Computed values

formula  symmetry  case  method  remark  nuclear quadrupole coupling constant (NQCC) of gallium-69 [MHz]  local spin population from Voronoi analysis [electrons]
GaN  -  iron–vacancy defect pair (Fe_Ga–V_Ga), charge -2, spin 3, about C1 symmetry, nucleus: Ga with 4 N at 1.86 to 1.98 Å, 3.13 Å from the atom with the most spin, mean of 2 alike  r2SCAN on HSE06 geometries  -  -23.2  0.024
InGaZnO4  P2/m  Li on Zn's site, Ga and Zn ordered in rows, charge +1, spin 1, about C1 symmetry, nucleus: Ga with 5 O at 1.87 to 2.13 Å, 1.91 Å from the atom with the most spin  PBEsol on HSE06 geometries  -  -10.1  -0.007
monoclinic Ga2O3  -  gallium vacancy, charge +1, spin 1, on the Ga site with 4 O at a mean 1.84 Å, about C1 symmetry, nucleus: Ga with 5 O at 1.88 to 2.05 Å, part of the defect, 3.5 Å from the atom with the most spin  PBEsol on HSE06 geometries  a lower, rearranged state exists; the state is in doubt  -25.0  -0.002